Computed values

wurtzite GaN, F–F complex (F_N–F_N), charge +1, spin 1/2, about C1 symmetry, nucleus: Ga with 3 N at 1.93 to 1.96 Å, 3.09 Å from the atom with the most spin by PBEsol on HSE06 geometries (remark: this charge is never the stable one) -> e²qQ/h for ⁶⁹Ga 46.4 MHz, spin density integrated over the atom's Voronoi cell 0.123 electrons